{"compound": "bare Mo(110) versus amorphous SiO2 with 4.1 OH per nm²", "system": "initial uptake of Mo(CO)6 after the inhibitor 1,3-dimethylimidazol-2-ylidene (100 Pa; a layer with a one-molecule gap in each cell wherever it stays, which leaves SiO2 with none), precursor at 10 Pa", "method": "transition-state theory on r2SCAN+rVV10 (no better than guessing on published processes)", "remark": "this method missed its lab check on sticking probabilities; first steps on ideal surfaces, not a film's selectivity; one patch of a glass that a learned potential made; the slab has a lower form; this approach missed its lab check on selectivity; uptake on Mo(110) is rough; uptake on SiO2 may be too high", "lg of the substrate-to-substrate uptake rate ratio, Mo(110) divided by SiO2, T = 150 °C": 9.9, "lg of the substrate-to-substrate uptake rate ratio, Mo(110) divided by SiO2, T = 250 °C": 8.8, "lg of the substrate-to-substrate uptake rate ratio, Mo(110) divided by SiO2, T = 350 °C": 8.1}